Computed values

F6PdSi [R-3, #148]; DFT-r2SCAN; elastic shear modulus: 31.1 GPa; elastic modulus (E): 74.1 GPa; Poisson coefficient: 0.19; volumetric mass density: 4.43 g/cm3; bulk modulus B: 37.9 GPa; A^U: 4.8
AuCuInMg [F-43m, #216]; DFT-r2SCAN; optical reflectivity R at 450 nm: 79 %; optical reflectivity R at 550 nm: 73 %; optical reflectivity R at 633 nm: 69 %; optical reflectivity R at 650 nm: 69 %